DFT results

YFePoO6 [P-31c, no. 163] by r2SCAN+U shifted to the HSE06 gap -> energy at which direct absorption first reaches 1 per micrometre 3.02 eV, theoretical absorption onset relative to the band gap 0.22 eV, energy at which direct absorption first reaches 10 per micrometre 3.74 eV, direct absorption coefficient at 589 nm 0.00 per μm, maximum theoretical PV efficiency for a 0.5-micrometer-thick absorber (direct absorption only) 4.1 %
Ce5Y2O13 [R3m, no. 160] by r2SCAN shifted to the HSE06 gap -> energy at which direct absorption first reaches 1 per micrometre 3.02 eV, theoretical absorption onset relative to the band gap 0.31 eV, energy at which direct absorption first reaches 10 per micrometre 3.69 eV, direct absorption coefficient at 589 nm 0.00 per μm, maximum theoretical PV efficiency for a 0.5-micrometer-thick absorber (direct absorption only) 3.9 %
LiPuF4 [I41/a] by r2SCAN shifted to the HSE06 gap -> energy at which direct absorption first reaches 1 per micrometre 3.90 eV, theoretical absorption onset relative to the band gap 0.18 eV, energy at which direct absorption first reaches 10 per micrometre 6.85 eV, direct absorption coefficient at 589 nm 0.00 per μm, maximum theoretical PV efficiency for a 0.5-micrometer-thick absorber (direct absorption only) 0.1 %
Cs2RbHgF5 [Immm] by r2SCAN shifted to the HSE06 gap -> energy at which direct absorption first reaches 1 per micrometre 5.80 eV, theoretical absorption onset relative to the band gap 1.55 eV, energy at which direct absorption first reaches 10 per micrometre 5.95 eV, direct absorption coefficient at 589 nm 0.00 per μm, maximum theoretical PV efficiency for a 0.5-micrometer-thick absorber (direct absorption only) 0.0 %
SrCa2ZnO4 [Cmcm, no. 63] by r2SCAN shifted to the HSE06 gap -> energy at which direct absorption first reaches 1 per micrometre 4.66 eV, theoretical absorption onset relative to the band gap 0.03 eV, energy at which direct absorption first reaches 10 per micrometre 5.58 eV, direct absorption coefficient at 589 nm 0.00 per μm, maximum theoretical PV efficiency for a 0.5-micrometer-thick absorber (direct absorption only) 0.0 %
Cs2S2O8 [P21/c, no. 14] by r2SCAN shifted to the HSE06 gap -> energy at which direct absorption first reaches 1 per micrometre 6.31 eV, theoretical absorption onset relative to the band gap 0.04 eV, energy at which direct absorption first reaches 10 per micrometre 7.35 eV, direct absorption coefficient at 589 nm 0.00 per μm, maximum theoretical PV efficiency for a 0.5-micrometer-thick absorber (direct absorption only) 0.0 %
RbAsBrF3 [P-1] by r2SCAN shifted to the HSE06 gap -> energy at which direct absorption first reaches 1 per micrometre 5.25 eV, theoretical absorption onset relative to the band gap 0.07 eV, energy at which direct absorption first reaches 10 per micrometre 5.36 eV, direct absorption coefficient at 589 nm 0.00 per μm, maximum theoretical PV efficiency for a 0.5-micrometer-thick absorber (direct absorption only) 0.0 %
Rb3ErY2S6 [C2/m, no. 12] by r2SCAN+rVV10 shifted to the HSE06 gap (remark: 4f levels left out) -> energy at which direct absorption first reaches 1 per micrometre 3.95 eV, theoretical absorption onset relative to the band gap 0.70 eV, energy at which direct absorption first reaches 10 per micrometre 4.01 eV, direct absorption coefficient at 589 nm 0.00 per μm, maximum theoretical PV efficiency for a 0.5-micrometer-thick absorber (direct absorption only) 0.0 %